DFT results

## Mg6Zr4As5Se5 in P-3m1, trigonal, substrate: Si(111)
r2SCAN+rVV10 results
lattice mismatch strain with Si(111) at the best simple match: 0.0 %
ε_misfit on Si(111) (best match with symmetry retained): 0.0 %
ε_misfit for the best simple lattice match to Si(111) without symmetry breaking: 0.0 %
minimal coincident interface area (MCIA) with Si(111) at 2% tolerance: 13 Å²